Simulation summary

Ga1 In1 Mg1 S4 [P4122] by DFT-r2SCAN → hydrogenic donor ionization energy ED 16.5 meV, donor Bohr radius 34.2 Å, total (electronic + ionic) dielectric constant ε0 for screening of a point charge 12.8
pyrite-type MgSe2 [Pa-3] by DFT-r2SCAN → hydrogenic donor ionization energy ED 111.6 meV, donor Bohr radius 6.5 Å, total (electronic + ionic) dielectric constant ε0 for screening of a point charge 10.0
Li1 N3 Zr2 [C2/c] by DFT-r2SCAN → hydrogenic donor ionization energy ED 1.6 meV, donor Bohr radius 69.4 Å, total (electronic + ionic) dielectric constant ε0 for screening of a point charge 62.4
Mg3 Si2 Te6 [P-31c] by r2SCAN+rVV10 → hydrogenic donor ionization energy ED 24.1 meV, donor Bohr radius 23.8 Å, total (electronic + ionic) dielectric constant ε0 for screening of a point charge 12.5
Cu1 S1 Se1 Y1 [P3m1] by DFT-r2SCAN → hydrogenic donor ionization energy ED 102.9 meV, donor Bohr radius 4.9 Å, total (electronic + ionic) dielectric constant ε0 for screening of a point charge 14.2
Na2 Pb2 Se2 Te1 [R-3m] by r2SCAN+rVV10 → hydrogenic donor ionization energy ED 1.7 meV, donor Bohr radius 79.6 Å, total (electronic + ionic) dielectric constant ε0 for screening of a point charge 56.0
Al1 As2 Ga1 Se4 Zn4 [C222] by DFT-r2SCAN → hydrogenic donor ionization energy ED 15.7 meV, donor Bohr radius 43.3 Å, total (electronic + ionic) dielectric constant ε0 for screening of a point charge 10.6
zinc indium selenide [Fd-3m] by DFT-r2SCAN → hydrogenic donor ionization energy ED 4.6 meV, donor Bohr radius 104.2 Å, total (electronic + ionic) dielectric constant ε0 for screening of a point charge 15.1
In1 Na1 S2 [R-3m] by DFT-r2SCAN → hydrogenic donor ionization energy ED 43.9 meV, donor Bohr radius 12.2 Å, total (electronic + ionic) dielectric constant ε0 for screening of a point charge 13.4
B2 Ba2 O6 Zn1 [C2/m] by DFT-r2SCAN → hydrogenic donor ionization energy ED 96.78 meV, donor Bohr radius 7.1 Å, total (electronic + ionic) dielectric constant ε0 for screening of a point charge 11.0
BeGaAsTe [I212121] by DFT-r2SCAN → hydrogenic donor ionization energy ED 49.0 meV, donor Bohr radius 12.8 Å, total (electronic + ionic) dielectric constant ε0 for screening of a point charge 11.4
Mg4 S1 Se3 [Pm-3m] by r2SCAN+rVV10 → hydrogenic donor ionization energy ED 16.0 meV, donor Bohr radius 24.5 Å, total (electronic + ionic) dielectric constant ε0 for screening of a point charge 18.2
Ge1 O6 Sr2 Ti1 [P4/mmm] by DFT-r2SCAN → hydrogenic donor ionization energy ED 0.76 meV, donor Bohr radius 103.3 Å, total (electronic + ionic) dielectric constant ε0 for screening of a point charge 94.5
T2-MgAl2C2 [P-3m1] by DFT-r2SCAN → hydrogenic donor ionization energy ED 16.2 meV, donor Bohr radius 23.3 Å, total (electronic + ionic) dielectric constant ε0 for screening of a point charge 19.0
MgZrN2 [I41/amd] by DFT-r2SCAN → hydrogenic donor ionization energy ED 2.2 meV, donor Bohr radius 63.4 Å, total (electronic + ionic) dielectric constant ε0 for screening of a point charge 50.7
Bi2 Li1 Na1 Se4 [R3m] by r2SCAN+rVV10 → hydrogenic donor ionization energy ED 5.6 meV, donor Bohr radius 37.8 Å, total (electronic + ionic) dielectric constant ε0 for screening of a point charge 35.8